hcp Ni (space group P63/mmc) by PBEsol (remark: doubtful) -> magnetic moment per atom 0.63 μB/atom [measured: Ni (Fm-3m): saturation moment per atom = 0.606 μB (at absolute zero)]
Zr2Ta2C2PN (space group P4/mmm), 3 + 3 superlattice by MACE-MPA-0 (machine-learned potential) -> ΔEf -0.80 eV/atom
MoTe2, sheet by rev-vdW-DF2 -> conduction band minimum below the vacuum level 4.00 eV
TiNbRu4Al2 (space group P4/mmm), 2 + 2 superlattice by r2SCAN -> calculated bandgap 0.00 eV
monoclinic AlVS4 (space group P2/m) by PBE+D3(BJ) -> ΔEf -0.87 eV/atom
tetragonal Ba2ZrPbO6 (space group P4/mmm), 2 + 2 superlattice by MACE-MPA-0 (machine-learned potential) -> average volume per atom 16.0 A^3/atom
monoclinic CsRbCu2S4 (space group C2/m), 2 + 2 superlattice by PBE -> calculated bandgap 0.93 eV
orthorhombic TiWO4 (space group Cmmm), 1 + 1 superlattice by PBE -> density 7.379 g/cm^3, mean NN distance 1.991 Å, cell parameter a 6.685 Å, lattice parameter b 6.925 Å, lattice constant c 2.875 Å, mean bond length at the Ti site for 6-fold coordination 1.998 Å
monoclinic SnGe3Te2Se2 (space group Pm) by SCAN -> calculated bandgap 0.51 eV
hexagonal HfSiC2 (space group P63mc) by PBEsol -> density 7.347 g/cm^3, mean NN distance 1.968 Å, cell parameter a 3.287 Å, lattice constant c 11.14 Å, mean bond length at the Hf site for 4-fold coordination 2.127 Å
orthorhombic MgZnO2 (space group Pmc21) by SevenNet-l3i5 (machine-learned potential) -> ΔEf -2.04 eV/atom
tetragonal Ba2Sr2TeSe3 (space group P4mm), 2 + 2 superlattice by PBE -> average volume per atom 36.2 A^3/atom
SnS2 (tin disulfide), two-dimensional (2D) nanosheet, two layers, turned 180°, S over S by HSE06+D3(BJ) -> calculated smallest direct gap 2.597 eV
SnSSe, sheet, two layers, turned 180°, Se over S by PET-OMat-S+D3(BJ) (machine-learned potential) -> bilayer binding energy 0.197 J m-2
tetragonal TiCrN2 (space group P4/mmm) by PBEsol -> magnetic moment per atom 0.62 μB/atom
Ni2Pd2SiGe3 (space group Pm), 1 + 1 superlattice by SCAN (remark: doubtful: it includes the strain energy of another functional's geometry) -> ΔEf -0.45 eV/atom